When iron substituting for gallium adjacent to lithium substituting for gallium (FeGa–LiGa) in gallium nitride (GaN) (charge -2, spin 5/2, about Cs symmetry, nucleus: Ga with 4 N at 1.93 to 1.96 Å, 3.18 Å from the atom with the most spin, mean of 2 alike) is calculated with PBEsol on HSE06 geometries (remark: the isotropic part lacks core polarization), the isotropic hyperfine parameter a(⁶⁹Ga) is 10.3 MHz and the dipolar hyperfine coupling T(⁶⁹Ga) (A∥ = A<sub>iso</sub> + 2T) is 0.94 MHz.